Computed values

[r2SCAN+rVV10] Ta8Nb2C5 in P-1: mean density of states in a window of roughly ±0.4 eV centred on EF = 0.269 states/eV per atom
[DFT-r2SCAN] V2Nb2CN3 in P3m1, (11-20) surface plane, 5.8 Å film: surface energy σ = 2.6 J m-2
[MS1] auricupride (Cu3Au), Hf-on-Cu substitution, 1 in 24: mean density of states in a window of roughly ±0.4 eV centred on EF = 0.319 states/eV per atom
[B3PW91] GaIn2P2As in Cm: theoretical largest Eg near the Fermi energy = 1.578 eV, theoretical energy gap between occupied and unoccupied states = 1.578 eV
[SOGGA11] AlRuTi6C4 in P-6m2, neutral Ti monovacancy (site 3 of 3), 48-atom cell, from the pure elements (remark: doubtful: it includes the strain energy of another functional's geometry): formation enthalpy = 8.1 eV
[DFT-r2SCAN] Mo6Ta5Zr in C2/m, neutral Ta-on-Mo antisite defect (14-fold site), 24-atom cell: mean density of states in a window of roughly ±0.4 eV centred on EF = 0.907 states/eV per atom
[PET-OMat-S (machine-learned potential)] Ag8Sn3 in C2/m, Al substituting for Sn (next to 11 Ag and 1 Sn), 1 in 9: ΔE_sub = -0.1 eV
[PBEsol+DMFT] Ti5Se4 in I4/m, Hf-on-Ti substitution (7-fold site), 1 in 15: max. long-lived d moment (PM state) = 0.248 μB, maximum instantaneous local moment of a d shell = 1.655 μB
[DFT-PBEsol] MnBaPF in P4/nmm, (100) surface plane, 5.9 Å film: net magnetic moment μ = 0.5 Bohr magnetons per atom
[PET-OMAD-S+D3(BJ) (machine-learned potential)] Cd4STe3 in Pmm2, Bi substituting for Te (site 2 of 2), 1 in 12: ΔE_sub = 1.7 eV
[DFT-HSE06] UNaKCsCl6 in F-43m: theoretical energy gap = 2.4 eV
[GAM] RuTaGe in P-6m2, (11-20) surface plane, 4.3 Å film: surface energy σ = 2.3 J m-2